DFT results

[DFT-PBEsol] monoclinic Ga₇P₂Sb₅ (space group Cm), Ga-site Sn (site 1 of 7), 1 out of 21: calculated energy separation between the highest filled and lowest empty states = 0.000 eV